First-principles data

r2SCAN+rVV10 gives triclinic Zr₆CuO (P1̄, No. 2) a formation enthalpy of -0.74 eV atom⁻¹.
r²SCAN gives the (0 2 1) orthorhombic BiNbO₄ surface (Cmc2₁, No. 36) a surface energy γ of 0.81 J/m².
r²SCAN predicts that the (1 0 4) tetragonal ZrCo₂Si₂ surface (I4/mmm, No. 139) (spin-unpolarized) has a surface energy γ of 2.27 J/m².
r²SCAN predicts that orthorhombic Ba(OH)₂·3H₂O (Pnma, No. 62) has an elongation of the equilibrium crystal shape of 1.19, a degree of flatness of the equilibrium particle shape of 1.033, an area fraction of the dominant facet family in the Wulff shape of 35 %, a weighted surface energy of the Wulff shape of 0.30 J/m², a formation energy at a particle size of 5 nm of -1.361 eV atom⁻¹ and an equilibrium morphology sphericity of 0.88.
HSE predicts that rhombohedral BaSiF₆ (R3̄m, No. 166) has a computed E_gap of 10.16 eV.
r2SCAN+U+rVV10 gives the (0 1 0) monoclinic NiTeO₄ surface (P2₁/c, No. 14) a surface energy γ of 1.40 J/m².
HSEsol predicts that columbite-type MgNb₂O₆ has a total magnetic moment per atom of 0.00 μB/atom.
a search for surface states (r2SCAN) predicts that tetragonal SrMg₂Ga₂N₄ (P4/m, No. 83) (remark: may differ on a face or cut of like energy) has a computed total in-gap energy width of surface states of 0.87 eV, a computed extension of filled surface states into the gap from the valence band edge of 0.46 eV and a computed extension of empty surface states into the gap from the conduction band edge of 0.41 eV.
the study of doping limits (r2SCAN, against HSE06's band edges) predicts that tetragonal LiInO₂ (I4₁/amd, No. 141) has an upper limit of the Fermi level under n-type doping, measured down from the CBM of -0.03 eV and a Fermi-level limit for hole doping, measured upward from the top of the valence band of 1.29 eV.
r²SCAN predicts that hexagonal ScAuIn (P6̄2c, No. 190) has a bulk elastic modulus of 104 GPa.
r²SCAN predicts that orthorhombic Gd₂BeSi₃ (Fmmm, No. 69) has a bulk elastic modulus of 99 GPa.
r²SCAN predicts that Zr16NiAs15 (Im-3m) has a formation enthalpy of -1.23 eV atom⁻¹.
HSE gives monoclinic Li₂AgF₄ (C2/c, No. 15) a computed E_gap of 2.88 eV.
r²SCAN predicts that Cu2MgGeTe4 (I-42m) (remark: no self-trapped carrier was found) has a self-trapped hole (STH) binding energy of 0.00 eV.
r2SCAN+rVV10 gives Nb4NiSi (P4/mcc) a formation enthalpy of -0.40 eV atom⁻¹.
r2SCAN+rVV10 gives the (011) surface of MgPdIn3 (P21/c) a surface energy γ of 0.82 J/m².
r²SCAN predicts that cubic TiNiSb (F4̄3m, No. 216) has a bulk elastic modulus of 132 GPa.
r²SCAN predicts that Hf18SiC12O5 (Cm) (no spin) has an average volume per atom of 12.7 Å³ per atom.
r2SCAN+rVV10 gives monoclinic GdBr₂Cl (C2/m, No. 12) a bulk elastic modulus of 11 GPa.
r2SCAN+U predicts that GaV2O4 (I41/amd) has a bulk elastic modulus of 206 GPa.
r²SCAN predicts that the (1 1 2) orthorhombic Ho₃Tl₅ surface (Cmcm, No. 63) has a surface energy γ of 0.83 J/m².
DD-r2SCANH with spin-orbit coupling gives orthorhombic Ag₃SbS₄ (Pmn2₁, No. 31) a DD-r2SCANH minimum direct gap minus fundamental gap of 0.00 eV.
r2SCAN+rVV10 predicts that triclinic Ag(SeO₃)Br (P1̄, No. 2) has a mass density of 4.92 g cm⁻³, an E_compound − E_competing phases of 75 meV/atom and a cohesive energy of 3.11 eV atom⁻¹.
r²SCAN predicts that the (121) surface of Ba3Ag4Cd4 (Immm) has a surface energy γ of 0.54 J/m².